Simulation summary

r2SCAN gives PRuTa (space group P-62m, #189) a shortest Ru–P distance of 2.36 Å and a shortest Ta–P distance of 2.55 Å. r2SCAN gives GaPY2 (space group Cmcm, #63) a nearest-neighbour spacing d(Ga–Ga) of 2.57 Å and a shortest Y–P distance of 2.73 Å. r²SCAN+rVV10 gives Cl10K4ORe2 (space group I4/mmm, #139) a shortest Re–O distance of 1.88 Å, a shortest Re–Cl distance of 2.38 Å and a shortest K–Cl distance of 3.15 Å. r2SCAN predicts that LiScPaS4 (space group Imma) has a shortest Li–S distance of 2.51 Å, a shortest Sc–S distance of 2.61 Å and a shortest Pa–S distance of 2.72 Å. r²SCAN+rVV10 gives AgKTe3U (space group Cmcm, #63) a shortest Ag–Te distance of 2.76 Å, a shortest U–Te distance of 3.09 Å and a shortest K–Te distance of 3.53 Å. r²SCAN+rVV10 gives C4H14Cl4HgN2 (space group P2_1/c, #14) a shortest N–H distance of 1.03 Å, a shortest H–C distance of 1.09 Å, a shortest H–Cl distance of 2.20 Å and a shortest Hg–Cl distance of 2.49 Å. r²SCAN+rVV10 predicts that Cu3K3S8Ta2 (space group C2/c, #15) has a shortest Ta–S distance of 2.26 Å, a shortest Cu–S distance of 2.32 Å and a shortest K–S distance of 3.17 Å. r2SCAN predicts that BaInPd2 (space group R-3m, #166) has a shortest Pd–In distance of 2.73 Å and a shortest Ba–Pd distance of 3.23 Å. r2SCAN gives CoLaNi2 (space group R3m, #160) a shortest Co–Ni distance of 2.36 Å, a nearest-neighbour spacing d(Ni–Ni) of 2.39 Å and a shortest La–Co distance of 2.69 Å. r2SCAN gives potassium tetrafluoroiodate (space group I4/mcm, #140) a shortest I–F distance of 2.04 Å and a shortest K–F distance of 2.76 Å. r2SCAN predicts that Ni2TeY2 (space group P-6m2, #187) has a nearest-neighbour spacing d(Ni–Ni) of 2.31 Å, a shortest Y–Ni distance of 2.95 Å and a shortest Y–Te distance of 3.16 Å. r²SCAN+U gives Fe3Ni2O24P6Sb (space group R3, #146) a shortest P–O distance of 1.50 Å, a shortest Fe–O distance of 1.92 Å, a shortest Sb–O distance of 1.93 Å and a shortest Ni–O distance of 2.07 Å. r²SCAN+rVV10 predicts that Rb2SSnTe2 (space group P-1, #2) has a shortest Sn–S distance of 2.48 Å, a shortest Sn–Te distance of 2.68 Å and a shortest Rb–S distance of 3.49 Å. r2SCAN gives Ir2La2Mn (space group Immm, #71) a shortest Mn–Ir distance of 2.60 Å and a shortest La–Ir distance of 3.06 Å. r2SCAN gives Cu2GeLaSi (space group I4mm, #107) a shortest Cu–Si distance of 2.40 Å, a shortest Cu–Ge distance of 2.48 Å and a shortest La–Ge distance of 3.20 Å. r²SCAN+U+rVV10 predicts that Cl8Co2PbTl (space group R-3, #148) has a shortest Co–Cl distance of 2.20 Å, a shortest Pb–Cl distance of 2.79 Å and a shortest Tl–Cl distance of 3.48 Å. r2SCAN predicts that CuMg14Ti (space group Amm2, #38) has a shortest Mg–Cu distance of 2.92 Å, a nearest-neighbour spacing d(Mg–Mg) of 2.96 Å and a shortest Mg–Ti distance of 3.00 Å. r²SCAN+U gives KMn5O18Se6 (space group C2/c, #15) a shortest Se–O distance of 1.68 Å, a shortest Mn–O distance of 1.96 Å and a shortest K–O distance of 2.85 Å. r2SCAN predicts that Au3Ba3Ca2 (space group Cmcm, #63) has a shortest Ca–Au distance of 3.04 Å and a shortest Ba–Au distance of 3.37 Å. r²SCAN+rVV10 gives Ag4Br5Cl2 (space group P-1) a shortest Ag–Cl distance of 2.44 Å and a shortest Ag–Br distance of 2.62 Å. r2SCAN predicts that palladium diantimonide (space group Pnnm, #58) has a shortest Pd–Sb distance of 2.66 Å. r²SCAN+rVV10 predicts that Cu2ZrTe3 (space group P21/m) has a shortest Cu–Te distance of 2.62 Å and a shortest Zr–Te distance of 2.73 Å. r²SCAN+U predicts that Co3Sn(PO4)4 (space group Pm) has a shortest P–O distance of 1.49 Å, a shortest Co–O distance of 1.85 Å and a shortest Sn–O distance of 2.00 Å. r2SCAN predicts that As2O6Tl3Y (space group P-3m1, #164) has a shortest As–O distance of 1.77 Å, a shortest Y–O distance of 2.26 Å and a shortest Tl–O distance of 2.97 Å.